Calculations on BaMgGa in P4/nmm with DFT (r2SCAN) yield an average energy of a set of vacancies of 1.30 eV.